First-principles data

Within DFT (LDA), FeCoPt2B4 (#6) (biaxially strained by -1.6% in the (100) plane) is found to have a longest B bond length in the first coordination shell of 2.236 Å and a strain component in the direction normal to (100) of 1.441 %. Within rev-vdW-DF2, Al3B5N8 (#25) (at 3 GPa) is found to have a longest B bond length in the first coordination shell of 1.601 Å and a volume strain εV of -6.535 %. Ga2B2N3As (#25) (at 3 GPa) was studied in rVV10, where its longest B bond length in the first coordination shell equals 1.689 Å and its volume strain εV equals -8.202 %. SbBN2 (#59) (at 1.5 GPa) was studied in rev-vdW-DF2, where its longest B bond length in the first coordination shell equals 1.521 Å and its volume strain εV equals -1.997 %. Within PBE+D3(BJ), AlB3N4 (#25) (at 3 GPa) is found to have a longest B bond length in the first coordination shell of 1.576 Å and a volume strain εV of -7.501 %. Within DFT-PBEsol, MgAl3B8 (Pmmm) (+3.6% biaxial strain in the (001) plane) is found to have a longest B bond length in the first coordination shell of 1.827 Å and a strain component in the direction normal to (001) of -0.467 %. InB7P8 (#25) was studied in r2SCAN+D3(BJ), where its longest B bond length in the first coordination shell equals 1.946 Å. Fe3CoB4 (Pm) (-3.6% uniaxial strain along [010]) was studied in DFT-PBEsol, where its longest B bond length in the first coordination shell equals 1.773 Å and its strain averaged over the two transverse directions equals 1.387 %. B4As3Sb (#8) (biaxially strained by -2% in the (001) plane) was studied in DFT-PBEsol, where its longest B bond length in the first coordination shell equals 2.213 Å and its strain component in the direction normal to (001) equals 0.895 %. Within DFT-PBEsol, Sc3BN4 (#6) (at 3 GPa) is found to have a longest B bond length in the first coordination shell of 1.510 Å and a volume strain εV of -2.437 %. AlB5P6 (#38) (at 1.5 GPa) was studied in PBE+D3(BJ), where its longest B bond length in the first coordination shell equals 1.937 Å and its volume strain εV equals -4.413 %. Within DFT-PBEsol, In2BSbAs2 (#44) is found to have a longest B bond length in the first coordination shell of 2.076 Å. BC2As (#25) (biaxially strained by +2% in the (100) plane) was studied in DFT-PBEsol, where its longest B bond length in the first coordination shell equals 1.717 Å and its strain component in the direction normal to (100) equals -0.520 %.